Task: estimate the VASP (PBEsol) result for gallium-doped germanium grown at 900 °C with a dopant concentration of 10^20.55 cm⁻³.
Answer: base-10 logarithm of the hole concentration per cm³ 20.55

Task: estimate the HSE (33% exact exchange) defect energies in mass action result for SnSe, doped with 10^19.55 cm⁻³ Na, grown at 550 °C with anion share 1.
Answer: base-10 logarithm of the hole concentration per cm³ 19.59, solid solubility as log10(atoms/cm³) 19.76 and chemical potential excess over saturation -0.0680 eV

Q: What does VASP (PBEsol with hybrid band edges) give for niobium-doped MoSe2 containing 10 mol% WSe2, with a dopant concentration of 10^20.65 cm⁻³, grown at 1100 °C and anion share 0.75?
A: The base-10 logarithm of the hole concentration per cm³ is 20.65, the EA − EV is 0.146 eV, the solid solubility as log10(atoms/cm³) is 20.77 and the chemical potential excess over saturation is -0.0809 eV.

Task: estimate the VASP (PBEsol with hybrid band edges) result for ZnTe with 20% CdTe, doped with 10^19.33 cm⁻³ P, grown at 800 °C with anion share 0.65 and 10^0 bar of hydrogen.
Answer: base-10 logarithm of the hole concentration per cm³ 19.31, EA − EV 0.0457 eV, log₁₀ of the charge carried by compensating defects in e per cm³ 17.14 and chemical potential excess over saturation 0.420 eV

Task: estimate the HSE06 defect energies in mass action result for aluminum-doped 4H-SiC with a doping concentration of 10^19.7 cm⁻³, grown at 2000 °C and anion share 0.8.
Answer: base-10 logarithm of the hole concentration per cm³ 18.53 and chemical potential excess over saturation -0.285 eV

Q: What does our DFT code (r²SCAN) give for (Li, Al)-codoped ZnTe (10^18.5 and 10^20.6 cm⁻³, respectively) grown at 1000 °C with anion share 1 under a hydrogen partial pressure of 10^−1 bar and post-annealed at 500 °C?
A: The base-10 logarithm of the hole concentration per cm³ is 19.71, the solid solubility as log10(atoms/cm³) is 20.96 and the chemical potential excess over saturation is -0.112 eV.

Task: estimate the VASP (PBEsol) result for zinc-doped germanium grown at 700 °C with a dopant concentration of 10^15.4 cm⁻³.
Answer: base-10 logarithm of the hole concentration per cm³ 18.78, EA − EV 0.0184 eV and chemical potential excess over saturation -1.19 eV

Q: What does HSE (33% exact exchange) defect energies in mass action give for ZnSe:Li ([Li] = 10^17.33 cm⁻³, growth temperature 1000 °C, anion share 0.98)?
A: The base-10 logarithm of the hole concentration per cm³ is 17.22 and the log₁₀ of the charge carried by compensating defects in e per cm³ is 15.25.